We ran GW (G₀W₀@r²SCAN) on rhombohedral CsTaF₆ (cesium tantalum fluoride) (space group #148) and found that its theoretical Eg is 11.3 eV.
When trigonal intermetallic ScMgIn (space group #156) (compare: mixture) is calculated with DFT-PBEsol, the V_PBEsol is 21.58 Å³ per atom and the PBEsol formation energy is -0.317 eV atom⁻¹.
When CrZn (space group P4/mmm) is calculated with DFT-PBE, the total magnetic moment per atom is 0.0 μ_B/atom.
We ran DFT (r2SCAN) on rhombohedral Re₆Co₆Si (rhenium cobalt silicide) (space group #166) and found that its atomic volume is 12 Å³ per atom.
When monoclinic BCuF₆Tl (space group #11) is calculated with DFT (r2SCAN), the total magnetic moment per atom is 0.0 μ_B/atom.
When trigonal LiOsMoO₆ (lithium osmium molybdenum oxide) (space group #150) is calculated with DFT (r2SCAN), the theoretical Eg is 0.1 eV.
When triclinic NaPbGdCl₆ (sodium lead gadolinium chloride) (space group #2) is calculated with DFT (r2SCAN), the E_f is -2.1 eV atom⁻¹.
When monoclinic AlSi₂Te₆Tl (space group #5) is calculated with HSEsol, the theoretical Eg is 1.5 eV.
We ran r²SCAN+rVV10 on orthorhombic GePdSe (space group #29) and found that its incompressibility is 114 GPa.
When monoclinic InIrS (indium iridium sulfide) (space group #14) is calculated with DFT (r2SCAN), the ρ_calc is 10.16 g cm⁻³, the formation energy with respect to competing phases is 154 meV atom⁻¹ and the cohesive energy is 4.48 eV atom⁻¹.
When monoclinic ordered Ga₀.₂Al₀.₈As (space group #4) is calculated with r²SCAN+rVV10, the E_f is -0.6 eV atom⁻¹.
When trigonal Th₃Pt₃As₄ (thorium platinum arsenide) (space group #156) is calculated with r²SCAN+rVV10, the E_f is -1.1 eV atom⁻¹.